First-principles data

Task: estimate the DFT-r2SCAN result for an In atom (bonded to 5 O; to 6 O without the defect; 2.70 Å from the defect) at an O vacancy (charge +2; the missing O was bonded to 3 In; nearest metals In at 2.3 Å, In at 2.6 Å, In at 2.7 Å, Ga at 2.8 Å and Ga at 3.1 Å) in a-InGaZnO4 (cooling rate 3 K/ps) (remark: not checked against measurements; a learned potential made the glass; without the cell's charged background, about 0.2 eV higher per unit of positive charge; with the core hole its sign may differ).
Answer: initial-state In 1s binding-energy shift (relative to its element's mean in the defect-free film) 0.10 eV and initial-state In 1s binding-energy shift (relative to the same atom without the defect) 0.12 eV